| Crystal | Symmetry | System | Theory | Isotropic surface stress f (tensile positive) [N/m] |
|---|---|---|---|---|
| Ti2NbBi | P4/mmm | (001) surface, ending in half a plane of Bi over Ti | r2SCAN meta-GGA | 4.2 |